Q: What does HSE06 give for a neutral Zn interstitial in Cd2HgZn3Se6 [P3m1] (36-atom cell, from the pure elements) (remark: doubtful: it includes the strain energy of another functional's geometry)?
A: The defect formation enthalpy ΔH$_f$ is 2.38 eV.

Q: What does r²SCAN give for a neutral Sc$_{\mathrm{i}}$ center in tetragonal AlScGe [P4/nmm, no. 129] (24 atoms per supercell)?
A: The density of states within about 0.4 eV of the Fermi energy is 0.498 states/eV per atom.